Relaxed structures from a DFT study of these cases:
- an O vacancy with added H near the interface of monoclinic HfO2(001) on amorphous SiO2
- an O vacancy near the interface of monoclinic HfO2(001) on amorphous SiO2

They can include metastable forms and reference structures, such as a clean host or a free molecule. Learned potentials proposed many of the starting structures, and made any amorphous part.

A periodic cell (HHf50O177Si39, charge +1), relaxed in r2SCAN:
267
Lattice="11.4649 0 0 0.1224 11.5557 0 0 0 26.6217" pbc="T T T"
O 10.602 1.765 0.082
O 0.548 4.082 0.051
O 2.839 8.677 0.08
O 7.884 8.823 0.112
O 1.136 6.772 0.2
O 6.36 4.158 0.277
O 9.705 5.342 0.497
O 0.556 9.346 0.533
O 7.436 0.309 0.651
O 5.4 7.05 0.773
Hf 5.711 11.459 0.823
Hf 3.492 6.796 0.964
Hf 9.967 9.034 0.971
Hf 0.787 2.262 1.218
Hf 7.933 4.504 1.274
Hf 9.175 0.78 1.395
Hf 4.966 3.315 1.437
Hf 0.148 5.608 1.578
Hf 2.35 10.088 1.58
O 3.679 4.876 1.691
Hf 6.827 7.955 1.68
O 1.26 0.353 1.773
O 8.414 2.687 1.827
O 5.949 9.739 1.933
O 10.645 7.372 2
O 5.589 1.502 2.413
O 10.172 10.695 2.384
O 0.929 3.802 2.534
O 7.779 6.181 2.467
O 3.301 8.401 2.563
O 3.949 11.043 2.591
O 10.835 1.743 2.728
O 8.628 8.679 2.723
O 6.386 4.026 2.833
O 1.773 6.275 2.769
O 3.488 2.796 3.057
O 10.319 5.115 3.197
O 8.19 0.552 3.283
O 1.262 9.748 3.283
O 5.896 7.581 3.509
Hf 0.232 0.029 3.671
Hf 7.21 2.277 3.73
Hf 2.654 4.593 3.67
Hf 9.523 6.992 3.719
Hf 4.874 9.367 3.726
Hf 4.005 1.076 4.002
Hf 1.813 7.924 4.149
Hf 8.696 10.299 4.111
Hf 10.892 3.37 4.159
Hf 6.355 5.703 4.204
O 1.983 0.766 4.395
O 8.909 3.035 4.527
O 4.359 5.335 4.46
O 6.683 10.029 4.467
O 11.269 7.542 4.561
O 5.896 1.318 5.04
O 10.579 10.568 5.041
O 1.351 3.644 5.074
O 8.257 5.942 5.122
O 3.688 8.252 5.149
O 11.198 1.48 5.328
O 4.383 10.745 5.284
O 6.65 3.783 5.393
O 2.1 6.086 5.394
O 8.991 8.397 5.372
O 3.627 2.11 5.828
O 10.537 4.402 5.946
O 1.395 8.978 5.91
O 8.305 11.309 5.928
O 5.982 6.591 6.054
Hf 1.634 1.742 6.283
Hf 6.303 10.965 6.297
Hf 8.519 4.061 6.372
Hf 3.953 6.354 6.385
Hf 10.885 8.618 6.354
Hf 9.936 0.422 6.722
Hf 5.351 2.757 6.724
Hf 3.139 9.657 6.742
Hf 0.809 5.071 6.794
Hf 7.734 7.352 6.807
O 2.188 11.46 7.032
O 9.011 2.244 7.14
O 4.408 4.541 7.145
O 6.745 9.126 7.096
O 11.356 6.863 7.238
O 10.913 10.275 7.635
O 6.237 1.05 7.655
O 1.682 3.352 7.693
O 8.607 5.654 7.775
O 4.032 7.952 7.757
O 0.133 1.287 7.943
O 4.805 10.521 7.907
O 7.046 3.624 8.003
O 2.475 5.914 8.034
O 9.38 8.191 8.031
O 8.857 0.081 8.517
O 4.28 2.418 8.512
O 2.036 9.299 8.494
O 11.183 4.706 8.615
O 6.694 7.033 8.683
Hf 7.939 1.873 8.92
Hf 5.691 8.806 8.947
Hf 1.116 11.115 8.883
Hf 3.349 4.208 8.985
Hf 10.256 6.513 9.086
Hf 4.725 0.597 9.289
Hf 0.183 2.893 9.379
Hf 9.405 9.829 9.368
Hf 7.125 5.206 9.458
Hf 2.518 7.557 9.465
O 2.732 0.246 9.666
O 7.414 9.534 9.724
O 9.663 2.433 9.875
O 5.119 4.878 9.868
O 0.556 7.093 9.924
O 11.287 10.132 10.197
O 6.613 0.84 10.252
O 2.047 3.176 10.294
O 8.995 5.373 10.405
O 4.457 7.733 10.388
O 0.486 0.991 10.545
O 7.36 3.29 10.545
O 5.155 10.232 10.505
O 2.856 5.602 10.641
O 9.715 7.916 10.727
O 4.338 1.625 11.06
O 2.133 8.835 11.104
O 8.991 10.954 11.136
O 11.277 3.863 11.264
Hf 2.335 1.208 11.536
O 6.737 6.108 11.52
Hf 9.239 3.618 11.612
Hf 4.727 5.91 11.648
Hf 7.08 10.458 11.61
Hf 0.134 8.241 11.721
Hf 6.151 2.192 11.806
Hf 10.776 11.536 11.839
Hf 3.88 9.461 11.904
Hf 1.571 4.593 12.049
O 3.046 11.137 12.345
Hf 8.428 7.024 12.405
O 7.546 8.756 12.372
O 5.027 3.852 12.498
O 1.483 6.869 12.575
O 11.02 9.828 12.701
O 9.658 1.654 12.802
O 2.558 2.888 12.846
O 7.231 0.661 12.878
O 4.025 7.704 13.004
O 0.722 0.655 13.147
O 7.626 3.066 13.06
O 9.373 4.931 13.107
O 5.471 10.5 13.088
O 10.499 7.068 13.188
O 3.305 5.388 13.286
O 4.792 1.586 13.602
Si 4.013 3.095 13.555
Si 2.732 6.882 13.604
Si 8.268 1.696 13.66
O 0.494 4.779 13.672
Si 10.605 5.581 13.966
Si 5.039 0.037 14.249
O 1.609 9.821 14.268
O 8.068 6.923 14.37
Si 0.847 11.291 14.473
O 10.789 11.032 15.026
O 3.892 3.503 15.067
O 2.302 7.402 15.077
O 3.927 11.037 15.089
O 8.216 1.663 15.281
O 6.153 0.231 15.387
Si 1.605 8.797 15.544
O 8.946 9.122 15.526
O 10.418 5.391 15.564
O 1.526 0.408 15.731
Si 8.217 7.674 15.778
O 11.515 8.65 15.944
Si 10.338 9.787 15.981
Si 6.898 1.372 16.242
Si 2.909 11.119 16.329
O 6.007 2.728 16.429
O 6.758 7.85 16.43
Si 4.613 3.573 16.5
O 2.442 9.593 16.695
O 4.775 5.151 16.791
O 9.035 6.923 16.988
Si 10.251 5.868 17.104
O 3.543 2.96 17.53
O 10.206 10.364 17.466
O 3.431 0.313 17.594
O 0.15 6.581 17.604
O 7.203 0.761 17.704
O 4.561 7.687 17.684
Si 6.075 8.289 17.813
O 6.307 9.877 17.909
Si 4.183 6.126 17.951
O 2.603 5.959 18.143
O 9.986 4.711 18.256
Si 3.097 1.687 18.401
O 1.519 1.706 18.717
Si 7.032 11.07 18.728
Si 1.195 6.357 18.81
Si 10.062 10.584 19.046
O 6.646 7.645 19.209
O 4.944 5.63 19.289
O 10.75 0.361 19.447
O 8.471 10.678 19.378
O 4.003 1.742 19.724
Si 10.677 4.379 19.721
O 1.359 7.698 19.679
O 0.617 5.187 19.768
O 10.749 9.353 19.847
Si 0.383 1.467 19.852
O 5.966 11.397 19.893
O 11.004 2.827 19.987
Si 6.12 6.39 20.084
O 7.341 5.386 20.369
O 1.797 10.133 20.435
Si 0.71 8.92 20.485
Si 4.831 0.782 20.718
O 9.751 4.813 20.988
O 1.177 1.005 21.215
O 5.452 6.777 21.526
O 5.832 1.668 21.616
Si 8.284 4.981 21.617
Si 2.194 11.235 21.569
O 3.8 11.527 21.554
O 5.156 4.136 22.039
O 0.459 8.53 22.048
O 7.691 3.591 22.279
Si 6.193 2.967 22.48
Si 5.004 5.651 22.599
O 8.241 6.201 22.724
O 1.742 10.581 23.001
O 3.516 5.8 23.148
Si 0.674 9.4 23.392
O 5.971 5.746 23.901
O 10.719 9.964 23.918
O 5.93 2.469 24.021
Si 7.325 6.59 24.024
O 6.926 8.13 24.32
O 9.74 0.802 24.37
O 11.113 3.003 24.427
O 1.681 4.621 24.354
O 3.391 1.466 24.539
O 8.149 10.341 24.496
Si 3.165 5.178 24.605
O 1.243 8.471 24.596
O 10.73 5.539 24.743
Si 9.651 10.798 24.782
O 0.884 0.712 25.049
Si 4.643 2.423 24.981
Si 10.955 1.556 25.079
O 4.055 3.913 25.133
Si 0.294 4.341 25.055
O 8.149 6.074 25.331
Si 7.141 9.389 25.333
O 3.369 6.278 25.714
Si 9.702 6.266 25.741
H 3.481 10.618 25.712
Si 2.317 1.159 25.764
O 5.84 10.227 25.815
O 10.143 7.778 25.98
Si 1.324 8.256 26.182
O 9.878 10.766 26.406
O 3.173 11.241 26.398
O 4.971 1.85 26.506

A periodic cell (HHf50O177Si39, charge +1), relaxed in r2SCAN:
267
Lattice="11.4649 0 0 0.1224 11.5557 0 0 0 26.6217" pbc="T T T"
O 0.539 4.076 0.005
O 10.33 1.894 0.061
O 2.868 8.682 0.094
O 7.926 8.824 0.1
O 3.403 11.416 0.141
O 1.157 6.776 0.213
O 6.451 4.255 0.283
O 9.722 5.351 0.447
O 0.581 9.353 0.516
O 7.358 0.295 0.649
O 5.425 7.04 0.739
Hf 5.588 11.392 0.728
Hf 3.523 6.811 0.964
Hf 9.996 9.032 0.975
Hf 0.619 2.224 1.141
Hf 8.018 4.514 1.317
Hf 9.062 0.752 1.394
Hf 5.052 3.378 1.365
Hf 0.15 5.592 1.544
Hf 2.389 10.134 1.535
O 3.709 4.88 1.735
Hf 6.829 7.969 1.653
O 1.163 0.344 1.776
O 8.34 2.662 1.874
O 5.888 9.715 1.904
O 10.643 7.359 1.998
H 2.875 2.433 2.261
O 5.488 1.555 2.446
O 10.125 10.684 2.399
O 0.918 3.773 2.486
O 7.784 6.189 2.465
O 3.289 8.377 2.564
O 10.78 1.743 2.735
O 8.618 8.662 2.726
O 3.927 10.983 2.731
O 6.38 4.041 2.84
O 1.722 6.275 2.791
O 3.354 2.74 3.062
O 10.271 5.077 3.141
O 8.123 0.526 3.3
O 1.261 9.759 3.274
O 5.877 7.549 3.479
Hf 0.219 0.022 3.658
Hf 7.175 2.269 3.73
Hf 2.585 4.67 3.703
Hf 9.51 6.978 3.708
Hf 4.862 9.326 3.741
Hf 4.037 0.97 4.083
Hf 10.866 3.354 4.139
Hf 1.785 7.967 4.131
Hf 8.683 10.281 4.11
Hf 6.338 5.695 4.198
O 1.978 0.746 4.413
O 8.886 3.018 4.531
O 4.336 5.289 4.472
O 6.666 9.999 4.477
O 11.255 7.533 4.558
O 10.565 10.556 5.043
O 5.898 1.28 5.076
O 1.32 3.65 5.06
O 8.235 5.924 5.114
O 3.668 8.243 5.157
O 11.188 1.477 5.33
O 4.386 10.734 5.328
O 6.628 3.763 5.396
O 2.087 6.073 5.387
O 8.976 8.375 5.372
O 3.618 2.134 5.805
O 10.514 4.405 5.929
O 1.379 8.98 5.911
O 8.3 11.281 5.941
O 5.961 6.588 6.047
Hf 1.62 1.73 6.276
Hf 6.313 10.937 6.323
Hf 8.504 4.042 6.366
Hf 3.937 6.339 6.391
Hf 10.867 8.61 6.351
Hf 9.929 0.409 6.721
Hf 5.343 2.744 6.738
Hf 0.782 5.06 6.791
Hf 7.722 7.33 6.805
Hf 3.125 9.642 6.76
O 2.193 11.46 7.046
O 9.001 2.231 7.143
O 6.737 9.1 7.108
O 4.407 4.534 7.159
O 11.344 6.856 7.238
O 10.905 10.263 7.638
O 6.225 1.032 7.673
O 1.666 3.345 7.683
O 8.594 5.637 7.773
O 4.018 7.936 7.764
O 0.124 1.275 7.942
O 4.801 10.498 7.927
O 7.032 3.606 8.006
O 2.46 5.902 8.03
O 9.367 8.179 8.028
O 8.85 0.069 8.519
O 4.254 2.397 8.508
O 2.019 9.286 8.497
O 11.164 4.693 8.608
O 6.68 7.012 8.684
Hf 7.931 1.857 8.924
Hf 1.105 11.107 8.886
Hf 3.335 4.196 8.983
Hf 5.683 8.787 8.958
Hf 10.243 6.504 9.083
Hf 4.716 0.581 9.297
Hf 0.171 2.881 9.376
Hf 9.396 9.816 9.368
Hf 7.112 5.189 9.46
Hf 2.507 7.543 9.469
O 2.723 0.223 9.679
O 7.405 9.524 9.723
O 9.655 2.42 9.879
O 5.106 4.856 9.874
O 0.545 7.08 9.925
O 11.279 10.12 10.201
O 6.604 0.826 10.26
O 2.035 3.163 10.29
O 8.984 5.367 10.408
O 4.447 7.716 10.393
O 0.475 0.981 10.542
O 7.353 3.276 10.549
O 5.148 10.217 10.515
O 2.844 5.591 10.636
O 9.705 7.913 10.718
O 4.328 1.618 11.062
O 2.127 8.829 11.104
O 8.981 10.945 11.134
O 11.267 3.855 11.259
Hf 2.325 1.195 11.538
O 6.725 6.092 11.517
Hf 9.231 3.606 11.614
Hf 4.717 5.896 11.649
Hf 7.072 10.449 11.612
Hf 0.126 8.24 11.717
Hf 6.143 2.18 11.812
Hf 10.763 11.529 11.838
Hf 3.871 9.454 11.913
Hf 1.562 4.582 12.044
Hf 8.421 7.011 12.389
O 7.536 8.741 12.362
O 3.045 11.132 12.358
O 5.017 3.838 12.504
O 1.476 6.866 12.572
O 11.006 9.823 12.705
O 9.649 1.647 12.805
O 2.547 2.878 12.842
O 7.226 0.653 12.885
O 4.02 7.694 13.006
O 0.714 0.647 13.139
O 7.618 3.058 13.064
O 9.366 4.922 13.105
O 5.473 10.489 13.091
O 10.491 7.06 13.166
O 3.294 5.379 13.281
O 4.778 1.569 13.606
Si 4.001 3.078 13.556
Si 2.724 6.874 13.602
Si 8.26 1.69 13.666
O 0.486 4.771 13.664
Si 10.6 5.58 13.953
Si 5.036 0.022 14.254
O 1.604 9.815 14.26
O 8.068 6.919 14.354
Si 0.847 11.287 14.467
O 10.795 11.035 15.039
O 3.875 3.491 15.065
O 2.296 7.396 15.074
O 3.936 10.99 15.09
O 8.209 1.659 15.287
O 6.144 0.234 15.395
Si 1.593 8.79 15.535
O 8.94 9.129 15.506
O 10.424 5.413 15.552
O 1.543 0.412 15.707
Si 8.208 7.682 15.755
O 11.5 8.636 15.916
Si 10.333 9.78 15.977
Si 6.889 1.375 16.248
Si 2.908 11.107 16.318
O 5.999 2.735 16.425
O 6.743 7.872 16.388
Si 4.603 3.576 16.495
O 2.413 9.592 16.695
O 4.763 5.157 16.769
O 9.014 6.929 16.971
Si 10.242 5.889 17.088
O 3.536 2.964 17.529
O 10.208 10.324 17.476
O 3.434 0.311 17.573
O 0.124 6.621 17.607
O 4.552 7.704 17.645
O 7.19 0.772 17.715
Si 6.066 8.306 17.775
Si 4.17 6.145 17.917
O 6.301 9.892 17.884
O 2.588 5.988 18.094
O 9.993 4.713 18.218
Si 3.085 1.68 18.381
O 1.505 1.689 18.685
Si 7.021 11.07 18.729
Si 1.191 6.381 18.789
Si 10.058 10.575 19.052
O 6.645 7.655 19.161
O 4.922 5.656 19.262
O 10.739 0.363 19.433
O 8.463 10.672 19.373
O 3.979 1.726 19.709
Si 10.689 4.385 19.68
O 0.63 5.192 19.732
O 1.37 7.716 19.666
Si 0.376 1.468 19.83
O 10.758 9.366 19.88
O 5.944 11.375 19.894
O 11.005 2.833 19.95
Si 6.116 6.405 20.04
O 7.335 5.392 20.304
Si 0.731 8.929 20.494
O 1.813 10.148 20.462
Si 4.818 0.783 20.707
O 9.761 4.832 20.934
O 1.17 1.028 21.198
O 5.84 1.706 21.543
Si 8.291 5.002 21.548
O 5.466 6.809 21.484
O 3.667 0.007 21.585
Si 2.181 11.267 21.592
O 5.168 4.179 22.012
O 0.517 8.515 22.054
O 7.703 3.615 22.218
Si 6.204 2.997 22.415
Si 5.028 5.696 22.573
O 8.264 6.235 22.634
O 1.679 10.65 23.03
O 3.547 5.848 23.143
Si 0.714 9.374 23.406
O 5.955 2.469 23.944
O 6.013 5.809 23.858
Si 7.384 6.63 23.952
O 10.742 9.847 23.967
O 9.992 0.729 24.303
O 1.751 4.583 24.341
O 7.035 8.178 24.255
O 11.131 3.024 24.381
O 8.212 10.411 24.509
Si 3.214 5.199 24.592
O 1.315 8.444 24.591
O 3.403 1.538 24.714
O 10.805 5.579 24.705
Si 9.739 10.781 24.795
Si 4.721 2.471 24.966
Si 0.339 4.355 25.008
O 4.176 3.98 25.105
Si 10.961 1.646 25.162
O 8.216 6.092 25.236
Si 7.215 9.409 25.305
O 0.97 1.09 25.675
O 3.366 6.286 25.719
Si 9.747 6.285 25.691
O 5.89 10.193 25.777
O 10.183 7.788 25.976
Si 2.616 1.252 26.147
Si 1.367 8.257 26.182
O 9.911 10.79 26.424
O 5.158 1.928 26.465

A periodic cell (HHf50O177Si39, charge +1), relaxed in r2SCAN:
267
Lattice="11.4649 0 0 0.1224 11.5557 0 0 0 26.6217" pbc="T T T"
O 0.565 4.089 0.013
O 10.526 1.828 0.069
O 2.875 8.632 0.067
O 7.928 8.836 0.12
O 3.386 11.36 0.137
O 1.148 6.751 0.178
O 6.305 4.204 0.299
O 9.707 5.32 0.517
O 0.592 9.328 0.509
O 7.392 0.323 0.612
Hf 5.607 11.431 0.714
O 5.447 7.015 0.77
Hf 3.54 6.77 0.94
Hf 9.971 9.015 0.96
H 0.472 11.321 0.952
Hf 0.743 2.366 1.153
Hf 7.893 4.522 1.268
Hf 9.084 0.797 1.376
Hf 4.934 3.296 1.457
Hf 2.492 10.026 1.53
O 0.992 0.186 1.558
Hf 0.149 5.639 1.579
O 3.644 4.87 1.694
Hf 6.818 7.992 1.685
O 8.384 2.701 1.831
O 5.865 9.742 1.897
O 10.647 7.384 2.008
O 5.54 1.48 2.418
O 10.145 10.697 2.375
O 0.924 3.831 2.509
O 7.775 6.188 2.472
O 3.332 8.362 2.552
O 10.895 1.743 2.725
O 8.621 8.68 2.72
O 3.89 10.999 2.733
O 6.368 4.028 2.841
O 1.743 6.294 2.784
O 3.511 2.831 3.126
O 10.327 5.126 3.215
O 8.172 0.558 3.279
O 1.297 9.764 3.259
O 5.91 7.595 3.515
Hf 7.181 2.281 3.731
Hf 2.639 4.615 3.679
Hf 9.505 6.989 3.726
Hf 0.302 11.542 3.691
Hf 4.862 9.367 3.76
Hf 3.996 1.076 4.013
Hf 10.876 3.363 4.147
Hf 1.791 7.946 4.137
Hf 8.67 10.299 4.105
Hf 6.345 5.708 4.202
O 1.934 0.805 4.306
O 8.892 3.031 4.521
O 4.346 5.367 4.453
O 6.669 10.042 4.459
O 11.252 7.559 4.559
O 10.56 10.553 5.04
O 5.886 1.321 5.055
O 1.329 3.639 5.063
O 8.247 5.939 5.127
O 3.665 8.257 5.15
O 11.166 1.462 5.332
O 4.384 10.743 5.333
O 6.632 3.784 5.395
O 2.083 6.08 5.397
O 8.971 8.396 5.373
O 3.603 2.071 5.856
O 1.377 8.977 5.913
O 8.293 11.305 5.925
O 10.523 4.384 5.952
O 5.969 6.59 6.058
Hf 1.605 1.743 6.269
Hf 6.291 10.966 6.314
Hf 8.503 4.057 6.371
Hf 3.936 6.354 6.384
Hf 10.869 8.611 6.359
Hf 9.913 0.423 6.733
Hf 5.334 2.752 6.727
Hf 3.124 9.658 6.748
Hf 0.792 5.065 6.79
Hf 7.718 7.349 6.811
O 2.15 11.454 7.006
O 8.989 2.24 7.143
O 4.382 4.534 7.132
O 6.729 9.124 7.096
O 11.337 6.855 7.235
O 10.893 10.273 7.636
O 6.223 1.045 7.664
O 1.665 3.343 7.684
O 8.593 5.647 7.778
O 4.017 7.95 7.76
O 0.114 1.288 7.944
O 4.791 10.517 7.926
O 7.027 3.621 8.003
O 2.459 5.911 8.035
O 9.367 8.187 8.034
O 8.839 0.08 8.524
O 4.278 2.424 8.523
O 2.023 9.303 8.499
O 11.174 4.705 8.618
O 6.683 7.032 8.686
Hf 7.922 1.873 8.926
Hf 1.099 11.116 8.879
Hf 3.335 4.208 8.984
Hf 5.677 8.805 8.953
Hf 10.243 6.508 9.087
Hf 4.713 0.596 9.295
Hf 0.17 2.89 9.378
Hf 9.392 9.825 9.372
Hf 7.112 5.204 9.459
Hf 2.506 7.555 9.466
O 2.715 0.254 9.655
O 7.402 9.534 9.725
O 9.649 2.434 9.874
O 5.104 4.882 9.862
O 0.544 7.094 9.922
O 11.277 10.132 10.197
O 6.603 0.837 10.259
O 2.035 3.175 10.291
O 8.984 5.373 10.409
O 4.445 7.732 10.39
O 0.471 0.991 10.544
O 7.346 3.289 10.548
O 5.145 10.23 10.512
O 2.843 5.601 10.641
O 9.704 7.917 10.727
O 4.326 1.621 11.066
O 2.124 8.831 11.107
O 8.981 10.948 11.14
O 11.266 3.86 11.264
Hf 2.321 1.208 11.535
O 6.725 6.104 11.519
Hf 9.228 3.615 11.613
Hf 4.716 5.908 11.648
Hf 7.07 10.455 11.613
Hf 0.126 8.239 11.722
Hf 6.14 2.188 11.811
Hf 10.767 11.533 11.841
Hf 3.87 9.459 11.909
Hf 1.56 4.591 12.049
O 3.034 11.136 12.338
Hf 8.42 7.02 12.399
O 7.531 8.75 12.37
O 5.016 3.85 12.495
O 1.475 6.866 12.577
O 11.013 9.825 12.703
O 9.649 1.652 12.8
O 2.548 2.886 12.846
O 7.223 0.658 12.884
O 4.019 7.698 13.005
O 0.716 0.656 13.144
O 7.617 3.062 13.062
O 9.363 4.928 13.107
O 5.463 10.5 13.089
O 10.492 7.063 13.18
O 3.295 5.384 13.286
O 4.785 1.586 13.605
Si 4.004 3.095 13.555
Si 2.724 6.878 13.606
Si 8.261 1.694 13.662
O 0.483 4.775 13.671
Si 10.595 5.578 13.963
Si 5.036 0.037 14.252
O 1.607 9.823 14.266
O 8.073 6.923 14.366
Si 0.847 11.295 14.472
O 10.791 11.039 15.029
O 3.891 3.507 15.066
O 2.297 7.403 15.077
O 3.925 11.028 15.085
O 8.215 1.659 15.282
O 6.146 0.235 15.393
Si 1.601 8.799 15.543
O 8.946 9.133 15.513
O 10.41 5.391 15.562
O 1.53 0.414 15.725
Si 8.223 7.682 15.769
O 11.51 8.653 15.939
Si 10.336 9.792 15.98
Si 6.897 1.375 16.245
Si 2.908 11.12 16.325
O 6.011 2.734 16.426
O 6.762 7.861 16.413
Si 4.617 3.579 16.497
O 2.436 9.596 16.695
O 4.785 5.157 16.784
O 9.047 6.941 16.982
Si 10.258 5.879 17.099
O 3.549 2.967 17.529
O 10.203 10.358 17.47
O 3.436 0.317 17.583
O 0.169 6.579 17.584
O 7.204 0.769 17.708
O 4.575 7.695 17.683
Si 6.089 8.298 17.801
Si 4.203 6.131 17.949
O 6.317 9.885 17.901
O 2.624 5.96 18.143
O 9.991 4.731 18.257
Si 3.098 1.69 18.391
O 1.52 1.708 18.698
Si 7.035 11.075 18.732
Si 1.212 6.368 18.796
Si 10.066 10.59 19.049
O 6.682 7.65 19.184
O 4.978 5.637 19.28
O 10.752 0.372 19.437
O 8.475 10.685 19.382
O 1.376 7.722 19.643
O 3.998 1.74 19.716
Si 10.693 4.393 19.716
Si 0.389 1.476 19.84
O 0.63 5.207 19.761
O 10.763 9.368 19.858
O 5.961 11.393 19.893
O 11.016 2.84 19.97
Si 6.158 6.401 20.067
O 7.378 5.401 20.364
O 1.814 10.15 20.437
Si 0.734 8.931 20.474
Si 4.83 0.787 20.713
O 9.779 4.816 20.994
O 1.183 1.024 21.203
O 5.494 6.807 21.504
O 5.839 1.69 21.584
Si 8.309 4.98 21.616
Si 2.194 11.255 21.575
O 3.801 11.547 21.566
O 5.18 4.168 22.014
O 0.51 8.512 22.033
O 7.705 3.589 22.264
Si 6.198 2.983 22.455
Si 5.028 5.684 22.571
O 8.275 6.181 22.741
O 1.708 10.618 23.004
O 3.535 5.855 23.099
Si 0.717 9.371 23.385
O 5.977 5.777 23.888
O 10.751 9.872 23.941
O 5.926 2.475 23.987
Si 7.351 6.58 24.029
O 9.913 0.751 24.325
O 1.659 4.764 24.309
O 7.019 8.135 24.305
O 11.299 2.924 24.397
Si 3.176 5.223 24.548
O 8.215 10.367 24.503
O 1.299 8.429 24.572
O 3.404 1.432 24.66
O 10.654 5.444 24.724
Si 9.73 10.777 24.779
Si 4.65 2.442 24.964
O 4.029 3.921 25.02
Si 0.317 4.335 25.007
Si 11.054 1.525 25.127
Si 7.209 9.393 25.317
O 0.976 0.703 25.401
O 8.129 6.043 25.36
Si 9.689 6.221 25.749
O 3.418 6.281 25.689
O 5.898 10.2 25.776
Si 2.509 1.101 26.018
O 10.152 7.729 25.983
Si 1.361 8.233 26.159
O 9.944 10.777 26.411
O 5.044 1.921 26.488
